First-principles data

Compound, Space group, Case, Method, Remark, Result
Co, Fm-3m, "P interstitial (P_i), FM host, most favourable site, P delivered from PH3 with H2 given off", r²SCAN on rescaled RPBE geometries, not checked against measurements; this functional tends to overestimate metals' moments, solution energy (without zero-point energy) 2.71 eV; solution energy (with zero-point energy from RPBE) 2.54 eV
ZrSi2, Cmcm, "Zn on Si's site, the lowest of the inequivalent sites, rich limits set by the pure elements or spontaneous vacancies, ignoring other compounds", optB86b-vdW on r²SCAN geometries, not checked against measurements, "solution energy (Zr-rich, Zn from bulk Zn) -0.85 eV; solution energy (Si-rich, Zn from bulk Zn) 0.16 eV"
RhSi, Pnma, Y-for-Si substitution (Y_Si), RPBE on r²SCAN geometries, not checked against measurements, solution energy (against bulk Y and bulk Si) 1.87 eV
an extra Rh atom in amorphous Si4O5N2, -, "charge -1, Fermi level at mid-gap, mean over cells' lowest sites", DD-PBE0 on r²SCAN geometries, not checked against measurements; a learned potential made the glass, solution energy (against a free Rh atom) -1.75 eV
additional molybdenum atom in the amorphous As2Se3 matrix, -, "charge q = +2, EF − E_VBM = Eg/2, mean of the per-cell minimum-energy sites", r²SCAN+rVV10 on r²SCAN geometries, not checked against measurements; a learned potential made the glass; the guest binds to a flaw of the glass in some cells, solution energy (against bulk Mo) 0.24 eV; solution energy (against a free Mo atom) -5.75 eV
WC, P-6m2, "S interstitial (S_i), S at its most stable position, relative to S2 gas", PBEsol on rescaled r²SCAN geometries, not checked against measurements, solution energy (without zero-point energy) 4.90 eV; solution energy (with zero-point energy from r2SCAN) 4.96 eV
TiC, Fm-3m, "Cl bound to the C vacancy, Cl coordinated by 6 Ti and 12 C, vacancy formation energy included, Cl referenced to Cl2 gas and removed C to elemental C", r2SCAN, not checked against measurements, solution energy (without zero-point energy) 0.37 eV; solution energy (with zero-point energy) 0.42 eV
NiSi2, Fm-3m, Cu interstitial (Cu_i), optB86b-vdW on r²SCAN geometries, not checked against measurements, solution energy (against bulk Cu) 2.12 eV